First-principles data

1. ZrIn₃Y₃Te₈ (R3̄m, rhombohedral), As-on-Te substitution (As_Te) (6-fold site), dopant: As, 6.25%: HSE06 hybrid DFT theoretical E_gap (HOMO-LUMO) 0.000 eV